Computed values

| crystal | space group | system | functional | remark | result | expt. |
|---|---|---|---|---|---|---|
| Ba3CaRh2O9 | P-3m1 | - | PBEsol | doubtful | average DOS within approximately ±0.4 eV of the Fermi level 0.484 states/eV per atom | - |
| HfTi₅In₆ (001) | Immm | 12.6-Å-thick slab | optB88-vdW | doubtful: it includes the strain energy of another functional's geometry | surface energy σ 1.3 J m-2 | - |
| BaCuBSe₃ | C2/m | - | r2SCAN | without LO-TO splitting | ω_max(Γ) 753 cm^-1 | - |
| BaO | P4₂/mnm | - | PBEsol | - | enthalpy of formation -2.6 eV atom⁻¹ | BaO (Fm-3m): formation enthalpy = -553.5 kJ/mol |
| RuCo6 | R-3 | (10-11) surface, 4.1 Å film | PBEsol | - | electron work function 4.5 eV | - |
| Hf2S3 | C2/m | (010) surface, 15.9 Å film | HSE03 | - | average DOS within approximately ±0.2 eV of the Fermi level 0.334 states/eV per atom | - |
| Hf₄RuRh₃ (100) | I4/mmm | 11.3-Å-thick slab | r2SCAN | - | mean nearest-neighbour distance 2.727 Å; z_max − z_min of the slab's atomic positions 9.246 Å; minimum distance between any two atoms 2.611 Å | - |
| GeSi₂ | Pmna | cobalt at the silicon position (next to 4 Si), on 1 of 16 sublattice sites | AM05 | doubtful | total spin magnetic moment of the cell 0.107 Bohr magnetons; maximum atom-resolved spin moment 0.061 Bohr magnetons | - |
| MoNi₅ (101̄0) | P6̄2m | 15.1-Å-thick slab | r²SCAN+rVV10 | - | electron work function 4.9 eV | - |
| YPSe₄ | P1̄ | freestanding sheet, number of layers: 1 | HISS | - | ionization potential 7.0 eV | - |
| Mg₃Sc₃Pd₂Au | - | film with its surfaces parallel to the (101̄0) planes, ≈12-Å-thick layer with the outermost Mg substituted by Ca, indices in the ordered crystal's lattice basis | r2SCAN | - | electron work function 3.3 eV | - |
| NiAs-type ZrTe | P6₃/mmc | - | PET-OMat-S (machine-learned potential) | - | second-order elastic constant C44 100.2 GPa; polycrystalline Poisson's ratio ν (Hill average) 0.241; longitudinal wave velocity of the polycrystalline aggregate 4.855 km/s; S-wave velocity of the polycrystalline material 2.838 km/s; Debye temperature from elastic wave velocities 324.6 K | - |
| Fe2Co3Pd | P3m1 | - | r2SCAN | - | average DOS within approximately ±0.4 eV of the Fermi level 0.891 states/eV per atom; spin polarisation near the Fermi level -69.73 %; maximum atom-resolved spin moment 2.857 Bohr magnetons | - |
| Zr₃SSe₅ | P31m | freestanding sheet, number of layers: 1 | LDA | doubtful | ionization potential 6.0 eV | - |
| SrRhAs | P6₃/mmc | neutral arsenic vacancy, supercell size: 24 atoms | SCAN+rVV10 | - | average DOS within approximately ±0.4 eV of the Fermi level 0.677 states/eV per atom | - |
| NiCu₄Al₂ | R3m | palladium at the copper position (site 1 of 4), 25% Pd substitution | r2SCAN | - | lattice parameter a 2.709 Å; unit-cell parameter c 42.31 Å; ⟨d⟩ from the doped site to its 12 NNs 2.667 Å; lattice volume change on a per-atom basis 4.581 % | - |